Simulation summary

Compound; Case; Method; Remark; Result
Cu substituted for one N atom 4.8 Å below the N-terminated ε-TaN(101̄1) surface; -; RPBE on rescaled rev-vdW-DF2 geometries; the same calculation in rev-vdW-DF2 missed its lab check on pure metals; substitution energy (Cu taken from solid Cu, N returned to gaseous NH3 minus 3/2 H2) 6.03 eV
In in place of one Ti atom 1.0 Å below the Si-terminated C49-TiSi2(021) surface; axes a < c < b, In relaxes off the site; BEEF-vdW on rescaled rev-vdW-DF2 geometries; "the same calculation in rev-vdW-DF2 missed its lab check on pure metals; the real surface would probably be partly covered by its own adatoms"; substitution energy (In taken from gaseous InH3 minus 3/2 H2, Ti returned to solid Ti) 0.14 eV
Pt substituting for one Ti atom at a depth of 0.4 Å in Si/Ti-terminated TiSi(210); b shortest, a longest axis (b < c < a); r²SCAN+rVV10 on rescaled rev-vdW-DF2 geometries; the same calculation in rev-vdW-DF2 missed its lab check on pure metals; "substitution energy (Pt taken from solid Pt, Ti returned to solid Ti) 0.02 eV; segregation energy (from the like site 5.1 Å deep, negative if this site is favored) -1.86 eV"
substitutional Pd at a lattice site 0.8 Å below the stepped Ru(101̄5) surface; -; BEEF-vdW on rescaled rev-vdW-DF2 geometries; the same calculation in rev-vdW-DF2 missed its lab check on pure metals; "substitution energy (Pd taken from solid Pd, Ru returned to solid Ru) -0.10 eV; segregation energy (from the like site 3.9 Å deep, negative if this site is favored) -0.65 eV"
Ga in place of one Ni atom 3.4 Å below the ferromagnetic Ni(100) surface; -; RPBE on rescaled rev-vdW-DF2 geometries; the same calculation in rev-vdW-DF2 missed its lab check on pure metals; "substitution energy (Ga taken from gaseous GaH3 minus 3/2 H2, Ni returned to ferromagnetic solid Ni) -2.08 eV; segregation energy (from the like site 5.2 Å deep, negative if this site is favored) 0.03 eV"
Cu(110) slab with a single H-for-Cu substitution at 3.7 Å depth; H off-centre in the vacancy, vacancy formation energy included; rev-vdW-DF2; this method missed its lab check on pure metals; substitution energy (H taken from gaseous ½ H2, Cu returned to solid Cu) 1.32 eV
Hf_Mo in MoSi₂(110) (tetragonal, Mo/Si termination, site depth 4.6 Å); -; BEEF-vdW on rescaled rev-vdW-DF2 geometries; the same calculation in rev-vdW-DF2 missed its lab check on pure metals; substitution energy (Hf taken from solid Hf, Mo returned to solid Mo) 1.07 eV
Ir substituting for one N atom 2.1 Å below the (100) surface of TiN; relaxed Ir position: off-site; BEEF-vdW on rescaled rev-vdW-DF2 geometries; the same calculation in rev-vdW-DF2 missed its lab check on pure metals; "substitution energy (Ir taken from solid Ir, N returned to gaseous NH3 minus 3/2 H2) 6.13 eV; segregation energy (from the like site 4.3 Å deep, negative if this site is favored) -0.62 eV"